a free-standing (110) slab of polar orthorhombic (Pca21) HfO$_{2}$ with 8 cation layers (polar axis c, 1×2 cell, bare) was studied in one-shot HSE06 on r2SCAN+rVV10 orbitals and geometries (remark: this method missed its lab check; the k-mesh can miss a band edge), where its E$_{vac}$ − E$_{VBM}$(bulk) averaged over both surfaces equals 7.00 eV.
Within HSE06 on r2SCAN+rVV10 geometries, a free-standing (001) film of 8 cation layers cut from polar orthorhombic (Pca21) Hf0.5Zr0.5O2 (polar axis c, Hf and Zr in alternate planes, with 1 × (OH⁻ added on the positive face and H⁺ added on the negative face) per 26 Å² cell) (remark: not checked against measurements; sensitive to the arrangement of H; the k-mesh can miss a band edge) is found to have an IE (positive polar face) of 7.48 eV, an ionization energy (IE) at the face with negative polarization charge of 7.09 eV, an electron affinity (positive polarization face) of 2.38 eV, a P− surface electron affinity of 1.99 eV and a calculated band-gap energy (counting any surface states) of 5.1 eV.
a substrate-free ZrO$_{2}$ film 8 cation layers thick, cut parallel to the (111) plane of the monoclinic P21/c crystal (in-plane lattice relaxed, with areas as cut, bare) was studied in one-shot HSE06 on r2SCAN+rVV10 orbitals and geometries (remark: not checked against measurements; the k-mesh can miss a band edge), where its two-surface average ionization energy (IE) equals 7.90 eV, its electron affinity averaged over both surfaces equals 2.60 eV and its calculated band-gap energy (counting any surface states) equals 5.3 eV.